Simulation summary

Tc6PdPt (P-6m2) by DFT (r2SCAN) → avg. Bader vol. (Tc) 13.6 Å³, avg. Bader vol. (Pd) 15.4 Å³, avg. Bader vol. (Pt) 17.6 Å³
La6Au2NS (P21/c) by r2SCAN+rVV10 → avg. Bader vol. (La) 26.5 Å³, avg. Bader vol. (Au) 38.1 Å³, avg. Bader vol. (N) 15.6 Å³, avg. Bader vol. (S) 26.1 Å³
CuPdY (Cmcm) by DFT (r2SCAN) → avg. Bader vol. (Y) 15.5 Å³, avg. Bader vol. (Pd) 23.6 Å³, avg. Bader vol. (Cu) 16.7 Å³
BeSeO4·4H2O (Cmce) by r2SCAN+rVV10 → avg. Bader vol. (Be) 1.4 Å³, avg. Bader vol. (H) 1.5 Å³, avg. Bader vol. (Se) 8.6 Å³, avg. Bader vol. (O) 19.0 Å³
As2Ca2Ni (Cmc2_1) by DFT (r2SCAN) → avg. Bader vol. (Ca) 14.4 Å³, avg. Bader vol. (Ni) 15.9 Å³, avg. Bader vol. (As) 34.1 Å³
B1 TbTe by r2SCAN+rVV10 → avg. Bader vol. (Tb) 18.9 Å³, avg. Bader vol. (Te) 38.8 Å³
La4Mg (I4/mmm) by DFT (r2SCAN) → avg. Bader vol. (La) 37.1 Å³, avg. Bader vol. (Mg) 30.8 Å³
Co6P4Sc (P-6m2) by DFT (r2SCAN) → avg. Bader vol. (Sc) 9.7 Å³, avg. Bader vol. (Co) 10.0 Å³, avg. Bader vol. (P) 13.6 Å³
Ga3Li3O8Pd (R-3m) by DFT (r2SCAN) → avg. Bader vol. (Li) 3.1 Å³, avg. Bader vol. (Pd) 10.4 Å³, avg. Bader vol. (Ga) 7.0 Å³, avg. Bader vol. (O) 12.9 Å³
V8Ga4CN3 (P-3m1) by DFT (r2SCAN) → avg. Bader vol. (V) 9.6 Å³, avg. Bader vol. (Ga) 17.5 Å³, avg. Bader vol. (C) 10.3 Å³, avg. Bader vol. (N) 9.7 Å³
Y3RhGa3 (C2/m) by DFT (r2SCAN) → avg. Bader vol. (Y) 17.2 Å³, avg. Bader vol. (Rh) 24.8 Å³, avg. Bader vol. (Ga) 25.7 Å³
HfNb3 (Cmcm) by DFT (r2SCAN) → avg. Bader vol. (Hf) 17.2 Å³, avg. Bader vol. (Nb) 19.6 Å³
AgPdY (I4mm) by DFT (r2SCAN) → avg. Bader vol. (Y) 14.9 Å³, avg. Bader vol. (Pd) 23.3 Å³, avg. Bader vol. (Ag) 22.2 Å³
AgAlGa2Sr (I-4m2) by DFT (r2SCAN) → avg. Bader vol. (Sr) 19.1 Å³, avg. Bader vol. (Ag) 23.3 Å³, avg. Bader vol. (Ga) 24.4 Å³, avg. Bader vol. (Al) 14.4 Å³
Hf3TaRu2 (P4/mmm) by DFT (r2SCAN) → avg. Bader vol. (Hf) 14.0 Å³, avg. Bader vol. (Ta) 23.0 Å³, avg. Bader vol. (Ru) 21.2 Å³
FeRbS3Ti (Cmcm) by DFT (r2SCAN) → avg. Bader vol. (Rb) 26.3 Å³, avg. Bader vol. (Fe) 11.4 Å³, avg. Bader vol. (Ti) 9.8 Å³, avg. Bader vol. (S) 27.3 Å³